{"compound": "Sr3Cu3Zn8", "space_group": "Immm", "system": "substitutional Al impurity at the Zn site (4-fold site), 12.5% Al doping", "method": "r²SCAN", "density of states within about 0.4 eV of the Fermi energy [states/eV per atom]": 0.396}
{"compound": "ScHf5N5", "space_group": "P-1", "method": "optB88-vdW", "density of states within about 0.4 eV of the Fermi energy [states/eV per atom]": 0.329}
{"compound": "YPd6Bi", "space_group": "P4/mmm", "method": "PBEsol", "density of states within about 0.4 eV of the Fermi energy [states/eV per atom]": 0.408}
{"compound": "NbMo3S7Se", "space_group": "Cm", "system": "neutral missing Mo atom (next to 5 S and 1 Se), supercell of 24 atoms", "method": "r²SCAN", "remark": "doubtful: the cell, or its vacuum, may be too small for this result", "density of states within about 0.4 eV of the Fermi energy [states/eV per atom]": 0.410}
{"compound": "L12 Ni3Fe", "system": "substitutional Hf impurity at the Ni site, 1/24 substitution", "method": "LDA", "density of states within about 0.4 eV of the Fermi energy [states/eV per atom]": 1.045, "spin polarization ratio near the Fermi energy [%]": -54.05, "largest local magnetic moment (spin contribution) [μB]": 2.732}
{"compound": "bcc Fe", "space_group": "Im-3m", "method": "r2SCAN+SOC", "density of states within about 0.4 eV of the Fermi energy [states/eV per atom]": 0.788, "largest local magnetic moment (spin contribution) [μB]": 2.735, "highest atom-resolved orbital moment mL in absolute value [μB]": 0.038, "experiment": "ordered moment = 2.18 μB (for Fe, spin moment, 3d plus 4s, neutron diffraction)"}
{"compound": "Zr3RuRh2", "space_group": "P-3m1", "system": "substitutional Sc impurity at the Zr site (next to 5 Rh and 3 Ru), 1/18 substitution", "method": "PBEsol", "density of states within about 0.4 eV of the Fermi energy [states/eV per atom]": 0.822}
{"compound": "Ta3Ru4Al", "space_group": "P4/mmm", "method": "HSE06", "density of states within about 0.4 eV of the Fermi energy [states/eV per atom]": 0.369}
{"compound": "ordered Ba0.75Sr0.25PtIn2", "space_group": "Cm", "method": "PBEsol", "density of states within about 0.4 eV of the Fermi energy [states/eV per atom]": 0.442, "alloy formation enthalpy from the Cmcm parent compounds BaPtIn2 and SrPtIn2 [meV per atom]": 3.547}
{"compound": "Sc3NiAu2", "space_group": "P4/mmm", "method": "vdW-DF-cx", "density of states within about 0.4 eV of the Fermi energy [states/eV per atom]": 0.804}
{"compound": "Ca6Cu2N4SO", "space_group": "I4/mmm", "method": "LDA", "density of states within about 0.4 eV of the Fermi energy [states/eV per atom]": 0.458}
{"compound": "HfCoSi", "space_group": "P4/nmm", "system": "neutral Hf vacancy, 24-atom cell", "method": "LDA", "density of states within about 0.4 eV of the Fermi energy [states/eV per atom]": 0.701}